{"compound": "trigonal PbSnO3", "space_group": "P-31m, #162", "method": "r²SCAN", "net magnetic moment μ [μB/atom]": 0.00}
{"compound": "cubic AcAgO3", "space_group": "Pm-3m, #221", "method": "r²SCAN", "volumetric mass density [g cm⁻³]": 9.15, "energy above the convex hull of competing phases [meV/atom]": 155, "cohesive energy of the solid [eV atom⁻¹]": 4.81, "D(E_F) [per eV per atom]": 0.18}
{"compound": "Y2MgSi2", "space_group": "P4/mbm", "method": "r²SCAN", "volume [Å³ per atom]": 21.8}
{"compound": "monoclinic Mn5O8", "space_group": "C2/m, #12", "method": "r2SCAN+rVV10", "volumetric mass density [g cm⁻³]": 5.05, "energy above the convex hull of competing phases [meV/atom]": -11, "cohesive energy of the solid [eV atom⁻¹]": 5.21, "observed": "density = 4.85 g/cm³ (monoclinic, 293 K)"}
{"compound": "tetragonal Bi3O4Br", "space_group": "P4/mmm, #123", "method": "r2SCAN+rVV10, harmonic", "frequency of the lowest-lying optic mode at the Brillouin-zone centre (r²SCAN, imaginary taken as negative) [cm⁻¹]": 57, "highest Γ-point phonon frequency without LO-TO splitting (r2SCAN) [cm⁻¹]": 509, "min. cell-doubling phonon freq. (r2SCAN, imaginary as negative) [cm⁻¹]": 23, "r2SCAN imaginary soft-mode frequency (most negative value, 0 if none) [cm⁻¹]": 0, "ω_max (r2SCAN) [cm⁻¹]": 552, "⟨ω_ph⟩ (r2SCAN) [cm⁻¹]": 223}
{"compound": "AuSbTe", "space_group": "C2/m", "method": "r²SCAN", "volume [Å³ per atom]": 26.5}
{"compound": "orthorhombic Na8Cd3S7", "space_group": "Imm2, #44", "system": "start: r²SCAN", "method": "G₀W₀@r2SCAN", "minimum direct G0W0 band gap (r2SCAN starting point) [eV]": 3.65, "minimum direct gap minus fundamental gap from G0W0 on top of r2SCAN [eV]": 0.00}
{"compound": "monoclinic Na2(OH)Br", "space_group": "P21/m, #11", "method": "GGA-PBE", "ΔH_f [eV atom⁻¹]": -1.40}
{"compound": "rhombohedral Th2Co7", "method": "r²SCAN", "calculated bandgap [eV]": 0.00}
{"compound": "Na4LiF5", "space_group": "Immm", "method": "r²SCAN", "net magnetic moment μ [μB/atom]": 0.00}
{"compound": "cubic CsK2Bi", "space_group": "Fm-3m, #225", "method": "HSE06 with spin-orbit coupling", "E_g,dir − E_g (HSE06+SOC) [eV]": 0.00, "E_g(HSE06) − E_g(HSE06+SOC) [eV]": 0.50}
{"compound": "tetragonal Li3CuMn2S4", "space_group": "I-42m, #121", "method": "GGA-PBE", "volumetric mass density [g cm⁻³]": 2.94, "cohesive energy of the solid [eV atom⁻¹]": 3.71}